Crystal, Symmetry, Theory, Curie–Weiss temperature [K]
CoMgAg2F6, P2_1/c, r2SCAN+U, -1.6
Cu4BrCl5, Pmmn, r2SCAN+U, 65